Calculated properties

[DD-RSH-CAM] zinc-blende cadmium selenide, +1.5% uniaxial strain along [111]: computed minimum vertical band gap = 1.516 eV [experiment: unstrained CdSe (sphalerite, F-43m): band gap 1.7 eV (300 K, direct)]
[M05-2X] AuVF6 (R-3), +2% uniaxial strain along [0001]: computed minimum vertical band gap = 5.159 eV
[vdW-DF-cx] LiNbCl6 (R-3): computed minimum vertical band gap = 2.052 eV
[DD-r2SCANH] BaAl2HfO6 (R-3): computed minimum vertical band gap = 7.050 eV, median photon energy of the optical transitions = 14.11 eV
[DD-r2SCANH] SrLi2Se2 (C2/c): computed minimum vertical band gap = 4.607 eV
[HSE06+D3(BJ)] urea phase IV (CH4N2O), at 1 GPa (remark: doubtful: it relaxed to a cell whose proportions differ from the given one's by over 8%): computed minimum vertical band gap = 7.201 eV, direction-averaged hole mass mh (harmonic mean) = 3.041 m_0
[SCAN+rVV10] C13H10N4Te5 (C2): computed minimum vertical band gap = 1.440 eV
[r2SCAN0] PtI2Br (C2/c), +2% biaxial strain in the (001) plane, other dimensions held: computed minimum vertical band gap = 1.883 eV
[HSE12s] Ag4CdHgSn2S4Se4 (P1): computed minimum vertical band gap = 0.992 eV
[hybrid DFT (HSE06)] Ba2Cu2Cd2Te5 (P1): computed minimum vertical band gap = 1.744 eV, direction-averaged hole mass mh (harmonic mean) = 0.374 m_0
[DFT-PBEsol] CsPbGeO3F (P-6m2): computed minimum vertical band gap = 3.131 eV
[hybrid DFT (HSE06)] Na2AgTlF6 (R3), -1% biaxial strain in the (11-20) plane: computed minimum vertical band gap = 2.941 eV, E_strained − E_unstrained = 0.713 meV per atom, avg. in-plane stress (+ = tension) = -0.525 GPa